Simulation summary

compound  case  functional  remark  quadrupole coupling C_Q of ¹⁷O [MHz]
amorphous InGaZnO4 of low density (5.24 g/cm³)  O atom (bonded to 1 In, 1 Ga and 1 Zn at 1.82 to 2.15 Å), defect-free, quenched sample 7  HSE06 on r2SCAN geometries  such values missed their lab check; a learned potential made the glass  5.40